Relaxed structures from a DFT study of Nb on In's site in In3AlAs4 (P-43m)

They can include metastable forms and reference structures, such as a clean host or a free molecule. Learned potentials proposed many of the starting structures, and made any amorphous part.

A periodic cell (Al6As24In17Nb, charge +2), relaxed in r2SCAN+rVV10:
48
Lattice="-5.9727 -5.9727 5.9727 -5.9727 5.9727 5.9727 -5.9727 0 -11.9455" pbc="T T T"
As -7.319 1.502 -7.466
In -8.941 -2.946 -5.998
Al -11.907 0.016 -5.997
Al -5.922 0.002 -5.961
In -8.977 3.029 -5.947
As -7.379 -1.426 -4.562
As -10.606 -4.464 -4.472
As -13.29 -1.493 -4.488
As -10.502 1.422 -4.545
As -4.546 1.45 -4.526
Nb -11.946 -2.973 -2.977
In -8.929 -0.003 -3.021
In -2.984 -0.004 -2.988
In -11.94 2.992 -2.99
In -5.981 2.983 -2.955
In -14.951 -0.001 -2.95
As -10.596 -1.482 -1.479
As -4.534 -1.429 -1.433
As -13.381 1.431 -1.428
As -7.415 1.408 -1.421
As -10.515 4.533 -1.424
In -8.935 -3.024 0.014
Al -11.98 0.019 0.026
Al -5.966 -0.01 -0.007
Al -0.051 0.004 -0.013
In -8.951 2.978 0.006
As -7.403 -1.427 1.415
As -10.498 1.409 1.42
As -4.563 1.439 1.442
As -7.408 4.541 1.432
As -13.381 -1.417 1.452
In -2.986 -0.006 2.935
In -5.955 -2.992 2.952
In -14.925 -0.001 3.038
In -8.955 -0.02 2.988
In -11.911 2.986 2.971
In -6 2.986 2.999
As -7.395 -4.522 4.523
As -4.535 -1.42 4.525
As -13.348 1.443 4.532
As -10.51 -1.425 4.558
As -7.41 1.41 4.554
As -4.566 4.551 4.561
In -8.982 -3.027 5.955
Al -11.951 -0.01 5.98
In -8.965 2.977 5.961
As -10.496 1.405 7.392
As -7.399 4.53 7.394

A periodic cell (Al6As24In17Nb, atomic moments summing to 1.4 μB), relaxed in r2SCAN+rVV10:
48
Lattice="-5.9727 -5.9727 5.9727 -5.9727 5.9727 5.9727 -5.9727 0 -11.9455" pbc="T T T"
In -8.941 0.002 -8.958
As -7.356 1.455 -7.426
In -8.967 -2.989 -5.977
Al -5.967 -0.002 -5.965
In -8.948 2.984 -5.968
As -10.563 -4.513 -4.515
As -13.322 -1.455 -4.523
As -7.406 -1.431 -4.547
As -10.508 1.432 -4.542
As -4.538 1.432 -4.534
Nb -11.946 -2.981 -2.982
In -5.976 -2.986 -2.985
In -14.92 -0.01 -2.991
In -8.963 -0.011 -2.985
In -2.985 -0.006 -2.987
In -11.943 2.993 -2.985
In -5.973 2.986 -2.981
As -10.566 -1.452 -1.451
As -16.479 -1.427 -1.424
As -4.542 -1.432 -1.428
As -13.378 1.434 -1.428
As -7.403 1.421 -1.431
As -10.511 4.54 -1.421
In -8.966 -2.984 -0.007
Al -11.95 0.012 0.008
Al -5.967 0.001 0.002
Al -0.004 0 -0.006
In -8.953 2.979 0
As -13.374 -1.42 1.437
As -7.403 -1.431 1.423
As -10.51 1.431 1.436
As -4.535 1.43 1.431
As -7.399 4.538 1.431
In -5.966 -2.988 2.98
In -14.946 0.005 2.983
In -8.956 -0.007 2.986
In -5.962 2.989 2.987
As -7.403 -4.541 4.533
As -10.513 -1.428 4.549
As -4.54 -1.42 4.537
As -13.377 1.429 4.543
As -7.401 1.431 4.536
In -8.948 -2.984 5.975
Al -11.95 0.001 5.974
Al -5.964 0.012 5.966
In -8.96 2.979 5.97
As -10.51 1.421 7.402
As -7.402 4.537 7.394

A periodic cell (Al6As24In17Nb, charge -2), relaxed in r2SCAN+rVV10 with forces of up to 0.11 eV/Å left:
48
Lattice="-5.9727 -5.9727 5.9727 -5.9727 5.9727 5.9727 -5.9727 0 -11.9455" pbc="T T T"
In -8.925 -0.017 -8.93
As -7.33 1.441 -7.444
In -8.989 -3.01 -5.963
Al -11.944 0.016 -5.971
Al -5.982 -0.021 -5.965
In -8.9 2.976 -5.992
As -10.5 1.453 -4.562
As -10.585 -4.504 -4.497
As -13.255 -1.486 -4.503
As -7.41 -1.442 -4.539
As -4.521 1.406 -4.55
Nb -11.964 -3.018 -3.001
In -5.996 -3 -2.975
In -14.871 -0.021 -3.031
In -9 -0.034 -2.97
In -2.977 -0.015 -2.988
In -11.932 2.983 -2.987
As -10.642 -1.506 -1.529
As -16.451 -1.433 -1.445
As -4.544 -1.436 -1.426
As -13.366 1.442 -1.424
As -7.392 1.413 -1.443
As -10.501 4.533 -1.424
In -9.006 -2.95 -0.059
Al -17.877 -0.015 -0.011
Al -11.91 0.008 -0.029
Al -5.962 0.002 0.005
In -8.945 2.969 -0.009
As -13.33 -1.418 1.421
As -7.404 -1.441 1.412
As -10.511 1.431 1.438
As -4.5 1.409 1.409
As -7.384 4.53 1.425
In -14.946 -0.004 2.933
In -11.926 -3.003 2.97
In -5.97 -2.99 2.981
In -8.954 -0.014 2.979
In -5.919 2.976 2.965
As -7.39 -4.57 4.531
As -10.511 -1.439 4.545
As -4.56 -1.422 4.54
As -13.391 1.405 4.55
As -7.386 1.429 4.516
In -8.896 -2.956 5.986
Al -11.943 0.003 5.963
In -8.948 2.973 5.965
As -10.51 1.425 7.397
As -7.388 4.528 7.384

A periodic cell (Al6As24In17Nb, charge -1, atomic moments summing to 0.7 μB), relaxed in r2SCAN+rVV10:
48
Lattice="-5.9727 -5.9727 5.9727 -5.9727 5.9727 5.9727 -5.9727 0 -11.9455" pbc="T T T"
In -8.913 -0.003 -8.92
As -7.315 1.463 -7.431
In -8.972 -3.003 -5.97
Al -11.933 0.009 -5.978
Al -5.97 -0.012 -5.964
In -8.924 2.972 -5.984
As -10.501 1.435 -4.551
As -10.587 -4.507 -4.522
As -13.279 -1.472 -4.517
As -7.411 -1.427 -4.543
As -4.522 1.42 -4.545
Nb -11.939 -2.991 -2.995
In -5.985 -2.991 -2.99
In -8.978 -0.017 -2.961
In -2.979 -0.009 -2.989
In -11.936 2.985 -2.99
As -10.597 -1.473 -1.472
As -16.46 -1.429 -1.437
As -4.545 -1.436 -1.432
As -13.371 1.432 -1.432
As -7.385 1.429 -1.437
As -10.508 4.537 -1.424
In -8.974 -2.976 -0.036
Al -11.938 0.007 -0.005
Al -5.963 0.003 0.005
In -8.946 2.978 -0.007
As -13.355 -1.426 1.431
As -7.409 -1.435 1.415
As -10.504 1.43 1.434
As -4.519 1.409 1.436
As -7.387 4.534 1.428
In -14.959 0.002 2.941
In -11.925 -2.989 2.978
In -5.978 -2.987 2.986
In -8.955 -0.012 2.985
In -5.941 2.981 2.982
As -7.403 -4.554 4.539
As -4.544 -1.427 4.536
As -13.38 1.412 4.532
As -7.396 1.43 4.529
As -10.501 -1.436 4.555
In -8.929 -2.979 5.999
Al -11.945 0.006 5.966
In -8.958 2.977 5.969
Al -5.958 5.959 5.959
As -10.518 1.432 7.401
As -7.394 4.533 7.389
In -8.922 -0.018 8.918

A periodic cell (Al6As24In17Nb, charge -1, atomic moments summing to 1.9 μB), relaxed in r2SCAN+rVV10:
48
Lattice="-5.9727 -5.9727 5.9727 -5.9727 5.9727 5.9727 -5.9727 0 -11.9455" pbc="T T T"
In -8.931 0.005 -8.945
As -7.409 1.413 -7.324
In -8.963 -3.007 -6.009
Al -5.989 -0.017 -5.918
In -8.958 2.993 -5.939
As -10.553 -4.488 -4.557
As -13.358 4.555 -4.556
As -13.245 -1.48 -4.527
As -7.436 -1.454 -4.527
As -10.516 1.423 -4.535
As -4.538 1.436 -4.529
In -5.995 -2.993 -2.977
In -14.869 -0.041 -3.032
In -8.998 -0.033 -2.955
In -2.986 -0.005 -2.987
In -11.937 2.986 -2.987
Nb -12.002 -3.089 -2.949
As -10.613 -1.489 -1.48
As -16.456 -1.424 -1.441
As -4.551 -1.429 -1.427
As -13.355 1.417 -1.446
As -7.402 1.432 -1.437
As -10.524 4.558 -1.415
In -8.994 -2.96 -0.025
Al -11.933 -0.007 -0.006
Al -5.966 0.022 0.003
In -8.956 2.99 -0.009
As -13.369 -1.412 1.446
As -7.407 -1.418 1.414
As -10.516 1.441 1.433
As -4.514 1.436 1.427
As -7.394 4.545 1.424
In -11.936 -2.972 3.001
In -5.97 -2.981 2.97
In -14.97 0.024 2.96
In -8.95 0.019 2.982
In -5.947 2.996 2.979
As -7.404 -4.539 4.527
As -4.543 -1.423 4.527
As -7.396 1.454 4.531
As -10.499 -1.408 4.555
As -13.396 1.424 4.551
In -8.917 -2.953 5.988
Al -11.945 0.016 5.972
Al -5.965 0.01 5.957
In -8.958 2.996 5.974
As -10.499 1.424 7.406
Al -11.921 0.011 11.921

A periodic cell (Al6As24In17Nb, charge +1, atomic moments summing to 0.7 μB), relaxed in r2SCAN+rVV10:
48
Lattice="-5.9727 -5.9727 5.9727 -5.9727 5.9727 5.9727 -5.9727 0 -11.9455" pbc="T T T"
As -7.323 1.461 -7.443
As -10.526 4.546 -7.391
In -8.959 -2.971 -5.978
Al -11.918 0.019 -5.992
Al -5.939 -0.004 -5.961
In -8.956 3.004 -5.968
As -7.391 -1.433 -4.552
As -10.601 -4.503 -4.495
As -13.292 -1.462 -4.513
As -10.497 1.428 -4.546
As -4.542 1.446 -4.53
Nb -11.95 -2.977 -2.98
In -14.935 -0.013 -2.97
In -8.948 -0.014 -3.002
In -2.984 0 -2.987
In -11.941 2.991 -2.988
In -5.98 2.987 -2.968
As -10.595 -1.458 -1.459
As -4.535 -1.428 -1.429
As -13.386 1.434 -1.426
As -7.41 1.412 -1.427
As -10.51 4.533 -1.423
In -8.954 -3.002 -0.003
Al -11.967 0.022 0.02
Al -5.967 -0.005 -0.004
Al -0.033 0 -0.009
In -8.95 2.976 0.003
As -13.379 -1.418 1.443
As -7.404 -1.429 1.417
As -10.506 1.423 1.431
As -4.55 1.435 1.436
As -7.405 4.542 1.43
In -5.957 -2.988 2.966
In -14.938 0.004 3.009
In -8.955 -0.013 2.987
In -2.977 0 2.961
In -11.927 2.988 2.984
In -5.982 2.99 2.989
As -7.4 -4.526 4.528
As -4.534 -1.421 4.533
As -13.363 1.436 4.536
As -7.402 1.423 4.542
As -10.511 -1.426 4.555
In -8.963 -3.003 5.971
Al -11.951 -0.005 5.978
In -8.963 2.975 5.966
As -10.501 1.41 7.398
As -7.404 4.53 7.395

A periodic cell (Al12As48In35Nb, charge +2), relaxed in r2SCAN+rVV10:
96
Lattice="5.9727 11.9455 5.9727 5.9727 5.9727 -11.9455 -5.9727 11.9455 -5.9727" pbc="T T T"
As 1.351 19.421 -16.419
In 3.002 17.905 -14.884
As 1.42 16.469 -13.376
As 4.523 25.308 -13.36
In 3.004 14.931 -11.937
Al 0.036 17.906 -11.933
In 3.006 20.864 -11.92
As 1.437 13.365 -10.521
As 7.39 13.394 -10.514
As -1.423 16.493 -10.531
As 4.544 16.504 -10.517
As 1.416 19.353 -10.501
As 4.53 22.473 -10.518
As 7.392 25.31 -10.52
As 4.617 10.451 -10.447
Nb 5.968 8.963 -8.96
In 5.972 14.96 -8.956
In 5.969 20.901 -8.957
In 5.967 26.854 -8.961
In 2.966 11.971 -8.909
In 0.005 14.936 -8.948
In 2.993 17.924 -8.95
In 2.975 23.89 -8.948
As 4.62 7.477 -7.467
As 7.321 10.445 -7.471
As 1.396 10.521 -7.402
As -1.456 13.37 -7.397
As 4.553 13.394 -7.399
As 1.427 16.5 -7.397
As 7.401 16.506 -7.398
As 4.539 19.36 -7.394
As 1.426 22.468 -7.39
As 7.413 22.476 -7.398
As 4.547 25.309 -7.399
In 2.967 9.015 -5.953
Al -0.014 11.961 -5.958
Al 5.941 11.961 -5.958
In 2.981 14.946 -5.963
In 8.94 14.934 -5.98
In -2.969 14.984 -5.99
Al 0.007 17.933 -5.968
Al 5.962 17.92 -5.979
Al 11.905 17.909 -5.982
In 2.978 20.909 -5.966
In 8.934 20.864 -5.998
Al 5.967 23.881 -5.966
In 2.993 26.87 -5.978
As 1.439 7.401 -4.559
As 7.402 13.364 -4.551
As -1.455 10.522 -4.549
As 4.552 10.522 -4.527
As 1.43 13.377 -4.546
As -1.41 16.49 -4.536
As 4.545 16.499 -4.544
As 10.519 16.476 -4.542
As 1.424 19.358 -4.532
As 7.377 19.36 -4.538
As 4.53 22.471 -4.542
In 3.004 5.986 -2.99
In 0.008 8.971 -2.985
In 5.973 8.966 -2.96
In 2.987 11.967 -2.976
In 0.026 14.939 -2.982
In 5.976 14.942 -2.998
In 2.982 17.923 -2.988
In 8.941 17.911 -3.033
In -0.023 20.903 -2.982
In 5.939 20.91 -2.987
In 2.961 23.89 -2.992
As 1.421 4.547 -1.45
As -1.426 7.39 -1.428
As 4.542 7.406 -1.418
As 1.431 10.525 -1.426
As -1.409 13.384 -1.431
As 4.556 13.389 -1.43
As 1.435 16.497 -1.426
As 7.423 16.501 -1.43
As 4.534 19.35 -1.428
As 1.411 22.47 -1.414
Al 0.037 5.988 -0.015
In 2.994 8.974 0.001
Al 0.009 11.949 0.009
Al 5.969 11.949 -0.002
In 2.991 14.938 -0.006
Al -0.003 17.906 -0.004
Al 5.973 17.925 -0.017
In 2.968 20.896 -0.004
As 4.544 10.529 1.434
As 1.431 13.389 1.426
As 7.399 13.379 1.419
As 4.551 16.501 1.412
In 3 5.995 2.944
In 2.976 11.95 2.978
In 5.969 14.937 2.958
In 2.994 17.919 2.97
As 4.551 13.383 4.528

A periodic cell (Al12As48In35Nb, atomic moments summing to 1.4 μB), relaxed in r2SCAN+rVV10:
96
Lattice="5.9727 11.9455 5.9727 5.9727 5.9727 -11.9455 -5.9727 11.9455 -5.9727" pbc="T T T"
As 1.373 19.379 -16.458
In 0 14.933 -14.933
In 2.975 17.928 -14.937
As 1.429 16.487 -13.374
As 4.539 19.348 -13.376
As 4.535 25.313 -13.374
In 2.975 20.908 -11.955
In 2.998 8.963 -11.936
Al 0.003 11.944 -11.943
In -2.985 14.932 -11.945
In 2.988 14.931 -11.947
Al 0.005 17.918 -11.944
Al 5.967 17.92 -11.947
Al 5.969 23.889 -11.946
As 4.598 10.486 -10.486
As 1.435 13.369 -10.515
As -1.423 16.489 -10.519
As 4.542 16.492 -10.517
As 1.429 19.348 -10.512
As 7.396 19.349 -10.519
As 4.538 22.462 -10.52
In 2.997 5.986 -8.956
In 0.003 8.961 -8.959
Nb 5.971 8.961 -8.961
In 2.998 11.937 -8.962
In 8.945 11.936 -8.956
In 0.003 14.929 -8.957
In 5.971 14.934 -8.959
In 2.986 17.92 -8.957
In 5.973 20.907 -8.957
In 2.985 23.894 -8.958
As 4.6 7.435 -7.434
As 1.429 10.521 -7.4
As 7.346 10.484 -7.434
As -1.434 13.374 -7.398
As 4.542 13.378 -7.4
As 1.425 16.492 -7.398
As 7.401 16.493 -7.401
As 4.544 19.349 -7.4
As 1.428 22.464 -7.4
As 7.409 22.464 -7.396
As 4.547 25.319 -7.399
Al 0.004 5.976 -5.974
In 2.997 8.959 -5.984
Al 0 11.947 -5.972
Al 5.968 11.946 -5.972
In -2.997 14.928 -5.964
In 2.985 14.934 -5.972
In 8.956 14.931 -5.972
Al -0.005 17.918 -5.971
Al 5.975 17.921 -5.972
Al 11.941 17.916 -5.975
In 2.985 20.906 -5.971
As 1.435 7.406 -4.55
As -1.434 10.522 -4.544
As 4.542 10.52 -4.542
As 1.425 13.377 -4.544
As 7.398 13.373 -4.545
As -1.434 16.491 -4.545
As 4.545 16.495 -4.545
As 10.515 16.489 -4.546
As 1.424 19.348 -4.544
As 7.403 19.349 -4.544
As 4.545 22.464 -4.544
In 0 2.988 -2.988
In -2.985 5.976 -2.99
In 2.989 5.973 -2.989
In 0.002 8.963 -2.989
In 5.971 8.961 -2.986
In 2.985 11.95 -2.987
In -0.006 14.934 -2.987
In 5.974 14.938 -2.987
In 2.985 17.921 -2.986
In -0.008 20.902 -2.986
In 2.984 23.891 -2.987
As 1.43 4.546 -1.431
As -1.426 7.401 -1.429
As 4.542 7.403 -1.428
As 1.425 10.522 -1.429
As 4.545 13.378 -1.429
As 1.425 16.491 -1.429
As 7.409 16.497 -1.429
As 4.546 19.348 -1.429
As 1.424 22.462 -1.429
Al 0.005 5.975 -0.001
In 2.984 8.962 -0.001
Al 5.972 11.947 -0.001
In 2.985 14.934 -0.001
In 2.985 20.904 -0.002
As 1.428 7.406 1.428
As 4.543 10.52 1.426
As 7.4 13.374 1.427
As 4.546 16.493 1.424
As 1.426 19.346 1.425
In 2.984 11.949 2.984
As 4.543 13.375 4.54

A periodic cell (Al12As48In35Nb, charge +1, atomic moments summing to 0.7 μB), relaxed in r2SCAN+rVV10:
96
Lattice="5.9727 11.9455 5.9727 5.9727 5.9727 -11.9455 -5.9727 11.9455 -5.9727" pbc="T T T"
As 1.344 19.388 -16.451
In 2.983 17.921 -14.914
As 1.43 16.473 -13.375
As 4.521 25.307 -13.365
In -2.978 14.925 -11.946
In 3.003 14.927 -11.945
Al 0.027 17.903 -11.934
Al 5.97 17.921 -11.942
In 2.986 20.888 -11.942
Al 5.966 23.882 -11.948
As 4.623 10.474 -10.476
As 1.442 13.363 -10.519
As 7.4 13.388 -10.515
As -1.416 16.481 -10.521
As 4.543 16.497 -10.516
As 1.426 19.349 -10.505
As 4.529 22.467 -10.519
As 7.393 25.311 -10.519
Nb 5.972 8.96 -8.96
In 5.971 14.945 -8.957
In 2.992 17.923 -8.951
In 8.946 17.923 -8.966
In 5.969 20.903 -8.957
In 2.977 23.892 -8.952
In 5.969 26.865 -8.96
In 2.987 11.945 -8.937
In 0.004 14.923 -8.946
As 4.628 7.446 -7.44
As 1.415 10.516 -7.402
As 7.316 10.473 -7.44
As -1.451 13.365 -7.393
As 4.542 13.387 -7.4
As 1.424 16.497 -7.399
As 7.398 16.498 -7.399
As 4.544 19.354 -7.393
As 1.425 22.465 -7.395
As 7.415 22.468 -7.398
As 4.549 25.31 -7.399
Al 0.005 5.976 -5.981
In 2.987 8.981 -5.974
Al -0.007 11.95 -5.965
Al 5.947 11.957 -5.96
In 2.98 14.942 -5.969
In 8.94 14.93 -5.973
In -2.988 14.951 -5.97
Al -0.002 17.923 -5.969
Al 5.97 17.92 -5.972
Al 11.917 17.904 -5.985
In 2.979 20.907 -5.968
In 8.956 20.887 -5.975
Al 5.974 23.882 -5.968
As 1.442 7.4 -4.553
As -1.45 10.523 -4.549
As 4.542 10.519 -4.533
As 1.427 13.375 -4.546
As 7.394 13.369 -4.542
As -1.425 16.487 -4.538
As 4.544 16.496 -4.544
As 10.512 16.478 -4.544
As 1.423 19.349 -4.539
As 7.393 19.355 -4.537
As 4.537 22.466 -4.543
In -2.979 5.974 -2.997
In 3.004 5.974 -2.99
In 0.006 8.97 -2.991
In 5.972 8.962 -2.975
In 2.983 11.957 -2.98
In 0.011 14.935 -2.984
In 5.977 14.944 -2.989
In 2.983 17.921 -2.987
In 8.963 17.926 -3.005
In -0.021 20.895 -2.987
In 5.955 20.907 -2.986
In 2.967 23.885 -2.99
As 1.43 4.544 -1.442
As -1.419 7.395 -1.434
As 4.542 7.405 -1.422
As 1.426 10.523 -1.425
As -1.425 13.381 -1.433
As 4.55 13.384 -1.43
As 1.429 16.493 -1.427
As 7.423 16.501 -1.427
As 4.54 19.347 -1.427
As 1.412 22.456 -1.426
Al 0.027 5.982 -0.011
In 2.992 8.971 0.001
Al 5.97 11.948 -0.001
In 2.988 14.936 -0.003
In 2.973 20.896 -0.005
As 4.543 10.527 1.432
As 1.424 13.383 1.424
As 7.399 13.377 1.423
As 4.551 16.495 1.418
In 2.98 5.971 2.97
In 5.97 14.933 2.973
As 4.542 13.377 4.532

A periodic cell (Al6As24In17Nb, charge +2), relaxed in HSE06:
48
Lattice="-5.9727 -5.9727 5.9727 -5.9727 5.9727 5.9727 -5.9727 0 -11.9455" pbc="T T T"
As -7.308 1.509 -7.477
In -8.942 -2.943 -5.989
Al -11.899 0.016 -5.994
Al -5.913 0.006 -5.964
In -8.973 3.033 -5.958
As -7.376 -1.421 -4.563
As -10.616 -4.456 -4.463
As -13.279 -1.499 -4.482
As -10.494 1.429 -4.546
As -4.543 1.454 -4.524
Nb -11.947 -2.97 -2.978
In -8.935 -0.008 -3.024
In -2.984 -0.004 -2.987
In -11.94 2.99 -2.989
In -5.981 2.985 -2.954
In -14.948 -0.007 -2.947
As -10.607 -1.49 -1.486
As -4.532 -1.434 -1.436
As -13.388 1.436 -1.427
As -7.422 1.407 -1.427
As -10.511 4.532 -1.43
In -8.937 -3.029 0.006
Al -11.989 0.018 0.024
Al -5.97 -0.013 -0.011
Al -0.058 0.008 -0.007
In -8.952 2.976 0.006
As -7.41 -1.432 1.412
As -10.501 1.408 1.419
As -4.568 1.437 1.44
As -7.409 4.536 1.435
As -13.387 -1.42 1.455
In -2.988 0 2.933
In -5.955 -2.989 2.952
In -14.926 0.005 3.04
In -8.955 -0.021 2.987
In -11.913 2.986 2.968
In -5.997 2.985 3.002
As -7.397 -4.518 4.521
As -4.528 -1.422 4.524
As -13.344 1.44 4.532
As -10.504 -1.429 4.561
As -7.408 1.408 4.554
As -4.569 4.556 4.563
In -8.979 -3.031 5.962
Al -11.947 -0.013 5.985
In -8.963 2.975 5.963
As -10.49 1.405 7.399
As -7.402 4.529 7.401

A periodic cell (Al6As24In17Nb, charge +1, net moment 1 μB), relaxed in HSE06:
48
Lattice="-5.9727 -5.9727 5.9727 -5.9727 5.9727 5.9727 -5.9727 0 -11.9455" pbc="T T T"
As -7.323 1.461 -7.443
As -10.526 4.546 -7.391
In -8.959 -2.971 -5.978
Al -11.918 0.019 -5.992
Al -5.939 -0.004 -5.961
In -8.956 3.004 -5.968
As -7.391 -1.433 -4.552
As -10.601 -4.503 -4.495
As -13.292 -1.462 -4.513
As -10.497 1.428 -4.546
As -4.542 1.446 -4.53
Nb -11.95 -2.977 -2.98
In -14.935 -0.013 -2.97
In -8.948 -0.014 -3.002
In -2.984 0 -2.987
In -11.941 2.991 -2.988
In -5.98 2.987 -2.968
As -10.595 -1.458 -1.459
As -4.535 -1.428 -1.429
As -13.386 1.434 -1.426
As -7.41 1.412 -1.427
As -10.51 4.533 -1.423
In -8.954 -3.002 -0.003
Al -11.967 0.022 0.02
Al -5.967 -0.005 -0.004
Al -0.033 0 -0.009
In -8.95 2.976 0.003
As -13.379 -1.418 1.443
As -7.404 -1.429 1.417
As -10.506 1.423 1.431
As -4.55 1.435 1.436
As -7.405 4.542 1.43
In -5.957 -2.988 2.966
In -14.938 0.004 3.009
In -8.955 -0.013 2.987
In -2.977 0 2.961
In -11.927 2.988 2.984
In -5.982 2.99 2.989
As -7.4 -4.526 4.528
As -4.534 -1.421 4.533
As -13.363 1.436 4.536
As -7.402 1.423 4.542
As -10.511 -1.426 4.555
In -8.963 -3.003 5.971
Al -11.951 -0.005 5.978
In -8.963 2.975 5.966
As -10.501 1.41 7.398
As -7.404 4.53 7.395

A periodic cell (Al6As24In17Nb, net moment 2 μB), relaxed in HSE06:
48
Lattice="-5.9727 -5.9727 5.9727 -5.9727 5.9727 5.9727 -5.9727 0 -11.9455" pbc="T T T"
In -8.941 0.002 -8.958
As -7.356 1.455 -7.426
In -8.967 -2.989 -5.977
Al -5.967 -0.002 -5.965
In -8.948 2.984 -5.968
As -10.563 -4.513 -4.515
As -13.322 -1.455 -4.523
As -7.406 -1.431 -4.547
As -10.508 1.432 -4.542
As -4.538 1.432 -4.534
Nb -11.946 -2.981 -2.982
In -5.976 -2.986 -2.985
In -14.92 -0.01 -2.991
In -8.963 -0.011 -2.985
In -2.985 -0.006 -2.987
In -11.943 2.993 -2.985
In -5.973 2.986 -2.981
As -10.566 -1.452 -1.451
As -16.479 -1.427 -1.424
As -4.542 -1.432 -1.428
As -13.378 1.434 -1.428
As -7.403 1.421 -1.431
As -10.511 4.54 -1.421
In -8.966 -2.984 -0.007
Al -11.95 0.012 0.008
Al -5.967 0.001 0.002
Al -0.004 0 -0.006
In -8.953 2.979 0
As -13.374 -1.42 1.437
As -7.403 -1.431 1.423
As -10.51 1.431 1.436
As -4.535 1.43 1.431
As -7.399 4.538 1.431
In -5.966 -2.988 2.98
In -14.946 0.005 2.983
In -8.956 -0.007 2.986
In -5.962 2.989 2.987
As -7.403 -4.541 4.533
As -10.513 -1.428 4.549
As -4.54 -1.42 4.537
As -13.377 1.429 4.543
As -7.401 1.431 4.536
In -8.948 -2.984 5.975
Al -11.95 0.001 5.974
Al -5.964 0.012 5.966
In -8.96 2.979 5.97
As -10.51 1.421 7.402
As -7.402 4.537 7.394

A periodic cell (Al6As24In17Nb, charge -2), relaxed in HSE06:
48
Lattice="-5.9727 -5.9727 5.9727 -5.9727 5.9727 5.9727 -5.9727 0 -11.9455" pbc="T T T"
In -8.918 -0.008 -8.918
As -7.328 1.453 -7.442
In -8.985 -3.02 -5.964
Al -5.992 -0.02 -5.972
In -8.907 2.962 -5.994
As -10.501 1.441 -4.556
As -4.524 1.411 -4.554
As -13.362 4.53 -4.554
As -10.583 -4.499 -4.503
As -13.258 -1.486 -4.498
As -7.414 -1.443 -4.537
Nb -11.958 -3.022 -3.001
In -5.998 -2.997 -2.973
In -14.87 -0.031 -3.033
In -9 -0.04 -2.964
In -2.976 -0.008 -2.992
In -11.932 2.979 -2.989
As -10.633 -1.503 -1.523
As -16.452 -1.437 -1.447
As -4.536 -1.44 -1.429
As -13.365 1.434 -1.431
As -7.388 1.415 -1.449
As -10.502 4.533 -1.431
In -9.008 -2.947 -0.059
Al -17.873 -0.013 -0.006
Al -11.904 0.004 -0.028
Al -5.96 0.002 0.006
In -8.948 2.969 -0.018
As -13.341 -1.421 1.416
As -7.405 -1.444 1.415
As -10.511 1.439 1.442
As -4.496 1.409 1.413
As -7.389 4.529 1.421
In -14.952 0.002 2.925
In -11.931 -2.997 2.964
In -5.968 -2.989 2.987
In -8.953 -0.01 2.979
In -5.918 2.979 2.961
As -7.392 -4.563 4.535
As -10.505 -1.444 4.54
As -4.552 -1.425 4.543
As -13.396 1.408 4.546
As -7.386 1.44 4.51
In -8.894 -2.951 5.996
Al -11.943 0.003 5.959
Al -5.981 0.011 5.976
In -8.945 2.971 5.973
As -10.51 1.423 7.404

A periodic cell (Al6As24In17Nb, charge -2, net moment 4 μB), relaxed in HSE06:
48
Lattice="-5.9727 -5.9727 5.9727 -5.9727 5.9727 5.9727 -5.9727 0 -11.9455" pbc="T T T"
In -8.898 0.027 -8.927
As -10.486 -1.428 -7.415
As -7.329 1.411 -7.362
In -8.976 -3.033 -5.97
In -8.907 2.943 -5.989
Al -5.993 -0.044 -5.932
As -10.559 -4.526 -4.553
As -13.294 -1.439 -4.576
As -10.501 1.416 -4.551
As -4.522 1.412 -4.554
As -13.353 4.548 -4.553
As -7.429 -1.476 -4.508
Nb -12.012 -3.045 -3.021
In -14.865 -0.034 -3.038
In -2.976 -0.011 -2.994
In -11.934 2.961 -2.995
In -9.014 -0.057 -2.946
As -16.432 -1.456 -1.462
As -10.616 -1.509 -1.475
As -7.387 1.419 -1.452
As -4.542 -1.436 -1.426
As -13.356 1.412 -1.433
As -10.517 4.542 -1.434
In -8.989 -2.95 -0.041
Al -17.863 -0.018 -0.029
Al -11.922 -0.028 -0.011
Al -5.963 0.011 0.008
In -8.949 2.981 -0.026
As -13.372 -1.435 1.434
As -7.401 -1.421 1.435
As -10.514 1.444 1.429
As -4.497 1.424 1.419
As -7.388 4.54 1.407
In -14.97 0.02 2.943
In -11.924 -2.989 2.966
In -5.965 -2.975 2.988
In -8.948 0.025 2.981
In -11.959 2.967 3.006
In -5.932 2.994 2.952
As -7.386 -4.561 4.533
As -10.5 -1.426 4.531
As -13.399 1.415 4.541
As -7.382 1.468 4.511
Al -5.963 0.009 5.943
In -8.907 -2.965 5.979
Al -11.936 0.013 5.954
In -8.947 2.987 5.98
As -10.514 1.432 7.407

A periodic cell (Al6As24In17Nb, charge -1, net moment 3 μB), relaxed in HSE06:
48
Lattice="-5.9727 -5.9727 5.9727 -5.9727 5.9727 5.9727 -5.9727 0 -11.9455" pbc="T T T"
As -7.385 -1.416 -10.524
In -8.931 0.007 -8.94
As -7.409 1.395 -7.312
In -8.968 -3.01 -5.995
Al -5.988 -0.026 -5.915
In -8.952 2.992 -5.948
As -10.564 -4.479 -4.55
As -13.245 -1.468 -4.541
As -7.431 -1.463 -4.515
As -10.513 1.433 -4.537
As -4.537 1.436 -4.529
In -5.994 -3 -2.969
In -14.861 -0.045 -3.034
In -9.004 -0.038 -2.959
In -2.985 -0.001 -2.987
In -11.94 2.985 -2.985
Nb -12.025 -3.085 -2.937
As -10.608 -1.485 -1.479
As -16.455 -1.425 -1.448
As -4.548 -1.429 -1.428
As -13.361 1.422 -1.443
As -7.407 1.43 -1.443
As -10.52 4.557 -1.424
In -9 -2.956 -0.028
Al -17.885 0.013 -0.021
Al -11.93 -0.009 -0.008
Al -5.966 0.022 0.004
In -8.959 2.989 -0.011
As -13.374 -1.412 1.448
As -7.406 -1.425 1.417
As -10.516 1.441 1.436
As -4.506 1.439 1.424
As -7.397 4.546 1.423
In -11.94 -2.975 2.995
In -5.968 -2.985 2.973
In -14.978 0.035 2.953
In -8.949 0.016 2.981
In -5.945 2.998 2.971
As -7.403 -4.539 4.53
As -10.501 -1.416 4.548
As -4.541 -1.43 4.526
As -7.394 1.461 4.522
As -13.402 1.423 4.554
In -8.911 -2.946 5.987
Al -11.942 0.016 5.972
Al -5.965 0.017 5.952
In -8.952 2.997 5.975
As -10.492 1.424 7.41
